DFT results

tetragonal MnPb2 (I4/mcm) | LDA (remark: not the ground state) | Hill-averaged Poisson ratio 0.271 | longitudinal acoustic velocity (polycrystalline average) 2.965 km s⁻¹ | polycrystalline transverse sound velocity 1.661 km s⁻¹ | θD from the mean sound velocity 199.7 K
beta-acetonitrile (C2H3N) (Cmc21), pressurized to 2 GPa | GW (G0W0@HSE06) | computed band gap Eg 10.5 eV
trigonal TiSn3S7Te (P3m1) | HSE06 | computed band gap Eg 0.0 eV
cubic Ag3TlZrS4 (P-43m) | BEEF-vdW (remark: without LO-TO splitting) | ω_max(Γ) 364 1/cm